Task: estimate the HSE06-D3(BJ)//r2SCAN+rVV10 result for the reaction SiH3* → SiH2* + H* (decomposition of an adsorbed fragment; the group's H moves to a surface Si atom that is three or more bonds from its site, and its Si atom bonds to a surface Si atom that is bonded to its site) at the two atoms of one dimer (Si-SiH3 and Si-H) on otherwise clean Si(001)-(2×1) with one subsurface Ge atom directly below the reaction site (2.36 nm² cell) (remark: not checked against measurements; a bare dimer is flat rather than buckled in some state; its electronic state is in doubt; other bonds change too; the product isn't quite the equation's).
Answer: reaction energy ΔE 0.85 eV

Q: What does r2SCAN+rVV10 give for the reaction O-H* + MoO2Cl2 → O-MoO2Cl* + HCl at a full inhibitor layer of chlorotrimethylsilane (bound by SiMe3Cl + H* → SiC3H9* + HCl; 2.7 per nm²) on amorphous Al2O3 with 7.2 OH/nm² (1.11 nm² cell) (remark: one patch of a glass that a learned potential made; the slab has a lower form)?
A: The dTS(H–Cl), reacting atoms is 1.44 Å, the dTS(Mo–O), reacting atoms is 1.93 Å, the dTS(O–H), reacting atoms is 1.36 Å and the dTS(Mo–Cl), reacting atoms is 2.84 Å.

Q: What does r2SCAN+rVV10 give for the reaction Ru(EtCp)2 → C14H17Ru* + H* (by C-H scission, and then H2O leaves to the gas; Ru(EtCp)2 = bis(ethylcyclopentadienyl)ruthenium) at a full inhibitor layer of aniline (bound by aniline + OH* → C6H6N* + H2O; 3.6 per nm²), less one molecule per cell, on Co native oxide surface model: wurtzite CoO(0001), 5.7 OH/nm², all bridging (1.40 nm² cell) (remark: an unconfirmed saddle; the reference layer relaxed to a lower form)?
A: The Bader charge of the reacting Co atom at the transition state is 1.20 e, the Bader charge of the reacting O atom at the transition state is -1.22 e, the Bader charge of the reacting C atom at the transition state is -0.47 e and the Bader charge of the reacting H atom at the transition state is 0.49 e.

Task: estimate the r2SCAN+rVV10 result for tetragonal (P42/nmc) HfO2 with Si on 3.12% of the cation sites (stress-free, one quasi-random Hf31SiO64 cell).
Answer: ECN(Si) 4.0, mean bond length around Si 1.675 Å, ECN(Hf) 6.5, mean bond length around Hf 2.130 Å, ECN(O) 3.1 and mean bond length around O 2.102 Å

Task: estimate the ωB97M-V//ωB97X-D3(BJ) result for the gas-phase dissociative electron attachment e⁻ + Ir(EtCp)(C2H4)2 → Ir(C2H4)2 + EtCp⁻ (remark: not checked against measurements).
Answer: thermochemical reaction threshold ΔE(0 K) 2.12 eV

Task: estimate the PBE0-D3(BJ)//ωB97X-D3(BJ) result for the gas-phase dissociation MoO2(NEt2) → MoO2 + NEt2 (remark: not checked against measurements).
Answer: bond dissociation energy (BDE) at 0 K 3.79 eV

Task: estimate the HSE06 on r2SCAN geometries result for interstitial In in amorphous Al3O3N (charge +1, Fermi level at mid-gap, mean over cells' lowest sites) (remark: not checked against measurements; a learned potential made the glass).
Answer: insertion energy relative to an isolated In atom -0.57 eV

Task: estimate the HSE06-D3(BJ)//r2SCAN+rVV10 result for the reaction O-[C4H12NSi]* + HfI4 → O-HfI3* + [C4H12NSi]I at a full inhibitor layer of bis(dimethylamino)dimethylsilane (bound by SiMe2(NMe2)2 + H* → SiC4H12N* + C2H7N; 1.7 per nm²), less one molecule per cell, on amorphous HfO2 with 6.7 OH/nm² (1.19 nm² cell) (remark: not checked against measurements; one patch of a glass that a learned potential made).
Answer: TS energy relative to separated reactants -0.31 eV, surface reaction barrier starting from the adsorbed state 1.60 eV, reaction energy before product desorption, relative to the separated reactants -1.27 eV and E(separated products) − E(separated reactants) -0.08 eV

Q: What does r2SCAN-D4//ωB97X-D3(BJ) give for gaseous RuF2(CO)2⁺ (quartet, cation of: dicarbonyldifluororuthenium)?
A: The electronic energy of the doublet relative to the quartet is 0.28 eV.

Task: estimate the r²SCAN result for an interstitial Zn atom in B-niobium pentoxide (C2/c).
Answer: nearest-neighbour Zn–O distance, charge state +2 1.92 Å

Q: What does RPBE//r2SCAN+rVV10 give for the reaction ZnCl2* + PEt3(g) → ZnCl2(PEt3)* at a top Zn atom (originally bonded to 3 O) on ZnO(10-10) (wurtzite, P6_3mc, bare surface) (1.34 nm² cell) (remark: not checked against measurements; a state may be metastable)?
A: The ΔE of ligand uptake is -0.43 eV.

Q: What does RPBE give for S substituting for Si at the Σ3 (112)[1-10] symmetric tilt grain boundary in fluorite CoSi2 (one solute atom per 1.04 nm²) (remark: not checked against measurements)?
A: The E_seg at the most stable segregation site, relative to a substitutional site in bulk CoSi2 (negative if bound) is -0.26 eV.

Q: What does harmonic transition-state theory on optB88-vdW//rev-vdW-DF2 give for the reaction CHCHCHCHC* → CHCCHCHC* + H* on W(110) (remark: the same calculation in rev-vdW-DF2 missed its lab check on barriers)?
A: The base-10 logarithm of the forward reaction rate constant in s⁻¹ at 200 °C is 9.9, the base-10 logarithm of the forward reaction rate constant in s⁻¹ at 300 °C is 10.4, the base-10 logarithm of the forward reaction rate constant in s⁻¹ at 400 °C is 10.8 and the log10 of the reverse rate constant in s⁻¹ at 300 °C, per site at unit coverages is 2.8.

Q: What does GGA-PBEsol give for the band of the rock of NH2 bonded to Si (2 modes per cell) at the reacting site before the step N-H* + SiMe2(NMe2)2 → N-SiMe2(NMe2)* + HNMe2 on β-Si3N4(0001) functionalized with NH2 at 6.0/nm² and NH at 6.0/nm² (1.5 nm² cell) (remark: not checked against measurements; less sure, as it couples to atoms that were held; rough, from few k-points)?
A: The IR intensity per cell summed over both in-plane directions is 300 km/mol.

Q: What does binary-encounter-Bethe (BEB) theory on Hartree-Fock orbitals with an ωB97M-V threshold give for gaseous WF5 (name: tungsten pentafluoride) (remark: not checked against measurements; Hartree-Fock's electronic state may differ from DFT's)?
A: The ⟨σ_ion v⟩ for Maxwellian electrons at kT_e = 2 eV is 4.3e-17 m³/s, the ⟨σ_ion v⟩ for Maxwellian electrons at kT_e = 3 eV is 3.8e-16 m³/s, the ⟨σ_ion v⟩ for Maxwellian electrons at kT_e = 5 eV is 3.5e-15 m³/s and the ⟨σ_ion v⟩ for Maxwellian electrons at kT_e = 10 eV is 2.8e-14 m³/s.

Q: What does scalar-relativistic LDA give for a pair of neutral Cu and Ag atoms in vacuum (lowest electronic state found, relative to the separate atoms) (remark: not checked against measurements)?
A: The interaction energy ΔE_int at 0.3 Å is 8546.3 eV, the interaction energy ΔE_int at 0.35 Å is 5736.1 eV, the interaction energy ΔE_int at 0.4 Å is 3980.8 eV, the interaction energy ΔE_int at 0.45 Å is 2866.2 eV, the interaction energy ΔE_int at 0.5 Å is 2074.0 eV and the interaction energy ΔE_int at 0.6 Å is 1080.7 eV.

Task: estimate the HSE result for a vacant La site paired with Si incorporated on the La sublattice in hexagonal lanthanum oxide (P-3m1) (in its lowest form at each charge) (remark: energies and stresses disagree on it; not checked against measurements).
Answer: relaxation volume in charge state -2 with the Fermi level at the valence band maximum -1.5 Å3 and relaxation volume for q = -2, EF at the CBM -3.2 Å3

Q: What does LAK give for hexagonal SrPt3Al2 (P6/mmm) (r2SCAN structure)?
A: The resistivity–mean free path product for transport along a, constant-λ approximation is 34.8 ×10⁻¹⁶ Ω m², the (ρ₀λ)_c, constant mean free path is 7.20 ×10⁻¹⁶ Ω m² and the resistivity-mean free path product ρλ in the constant-λ approximation (from the orientationally averaged conductivity) is 15.3 ×10⁻¹⁶ Ω m².

Task: estimate the ωB97M-V//ωB97X-D3(BJ) result for gaseous ZnEt(NCO) (name: ethyl(isocyanato)zinc).
Answer: Zn 4s weight in the excess-electron MO of the relaxed anion 46 %, C 2p weight in the excess-electron MO of the relaxed anion 14 %, C 2s weight in the excess-electron MO of the relaxed anion 5 %, fraction of the relaxed anion's excess-electron orbital outside the occupied free-atom shells 28 % and root-mean-square (RMS) radius of the orbital occupied by the extra electron in the geometry-optimized anion 2.3 Å

Task: estimate the CCSD(T)//ωB97X-D3(BJ) result for e + CH2=CF → H + C2HF+ + 2e (dissociative ionization, gas phase) (parent molecule: 1-fluorovinyl radical) (remark: not checked against measurements).
Answer: thermochemical reaction threshold ΔE(0 K) 13.34 eV

Task: estimate the RPBE result for vacancy-assisted diffusion of substitutional Mn on Co sites in α-cobalt (path: the lowest for long-range travel).
Answer: diffusion barrier 0.83 eV

Task: estimate the r²SCAN result for a freestanding (001) thin film (t = 0.61 nm) of tetragonal titanium aluminide (TiAl) (P4/mmm) (indices of the four-atom cell, 3 atomic layers, both faces Al-terminated).
Answer: g(EF), electronic density of states per atom at the Fermi level 0.375 states/(eV atom)

Q: What does HSE give for Mo on Si's site in 4H-SiC (P63mc) (on the quasi-cubic site of Si, net spin 0 μB at charge +2 and 1 μB at charge +1)?
A: The generalised configuration coordinate offset ΔQ between the +2 and +1 charge states is 0.60 amu^½ Å and the max. atomic displacement, +2/+1 is 0.05 Å.

Task: estimate the r2SCAN on r2SCAN+rVV10 geometries result for a Si atom (in a molecule with no bond to the surface; bonded to 3 H and Si; one of 2 alike) of intact adsorbed Si2H6 on bare amorphous InGaZnO4 (coverage 0.86 per nm²) (remark: one small patch, and a learned potential made the glass; at best metastable, as a reacted form is lower).
Answer: ground-state Bader charge of Si 2.04 e, QTAIM charge of Si in the presence of the core hole, including the hole's charge 0.82 e, adsorbate Bader electron gain in the core-hole state (overstates charge transfer) 0.15 and initial-state ΔBE(Si 2p3/2) range across like atoms (max − min) 0.17 eV

Task: estimate the LAK on r2SCAN geometries result for a Zn atom (bonded to 5 O at 1.92 to 2.30 Å) in amorphous Ga-Zn oxide (Ga:Zn = 1:5) (defect-free, quenched sample 1) (remark: such values missed their lab check; a learned potential made the glass).
Answer: nuclear quadrupole coupling constant C_Q of ⁶⁷Zn -18.6 MHz

Q: What does r2SCAN on r2SCAN+rVV10 geometries give for reacted H2S (split into SH (on Mo) and H (on Mo)) on Mo(110)-(2×1)-O (θ = 1/2, 3-fold hollow sites) (coverage 0.89 per nm²) (remark: other products may be lower)?
A: The Φ (with adsorbate) is 5.00 eV.

Task: estimate the PBE0-D3(BJ)//ωB97X-D3(BJ) result for the gas-phase dissociation Si(iPr)Cl2 → SiCl2 + iPr (remark: not checked against measurements).
Answer: bond dissociation energy (BDE) at 0 K 1.84 eV

Task: estimate the rev-vdW-DF2//PBE0-D3(BJ) result for the gas-phase reaction CH3F → CH3 + F (remark: not checked against measurements).
Answer: molar enthalpy of reaction at 298 K 485.2 kJ mol⁻¹

Q: What does r2SCAN+rVV10 give for single Cd atom on freestanding graphene with a H-terminated four-atom hole (one C and its three neighbours), one H on each of 6 rim atoms (at the transition state for passing through)?
A: The perpendicular distance from the mid-plane of the sheet is 0.03 Å, the Cd Bader charge is 0.77 e, the Hirshfeld moment on Cd is 0.00 Bohr magnetons, the N↑ − N↓ is 0 Bohr magnetons, the shortest Cd–C interatomic distance is 2.20 Å and the structural deformation energy of the sheet is 2.16 eV.

Task: estimate the B2GP-PLYP-D3(BJ)//ωB97X-D3(BJ) result for the gas-phase dissociative electron attachment e⁻ + Zr(NH2)2(NMe2)2 → Zr(NH2)(NMe2)2 + NH2⁻ (remark: not checked against measurements).
Answer: thermochemical reaction threshold ΔE(0 K) 3.61 eV

Task: estimate the r2SCAN+rVV10 result for a single Co adatom on one layer of pseudomorphic Pt on Ru(0001) (remark: this method missed its lab check on metal adatoms; the added element's arrangement is assumed).
Answer: E_ads (vs. isolated atom, negative = bound) -3.590 eV

Q: What does LAK on r2SCAN geometries give for an In atom (neighbours O at 2.09, 2.21, 2.25, 2.33 and 2.35 Å; nearest metal Ga at 3.15 Å; 2.07 Å from the defect) with the most spin in its sphere at an O vacancy (charge +1; the missing O was bonded to 3 In; nearest metals In at 2.0 Å, In at 2.1 Å, In at 2.5 Å, Ga at 3.4 Å and In at 3.4 Å) in a-In-Ga-O (cation ratio In:Ga = 1:1) (remark: not checked against measurements; a learned potential made the glass; the isotropic part lacks core polarization; this form is never the stable one in HSE06)?
A: The isotropic hyperfine parameter a for In-115 is 3890 MHz, the principal ¹¹⁵In hyperfine coupling constant of least magnitude is 3800 MHz, the principal ¹¹⁵In hyperfine coupling constant of intermediate magnitude is 3801 MHz and the ¹¹⁵In A-tensor principal value (largest by absolute value) is 4069 MHz.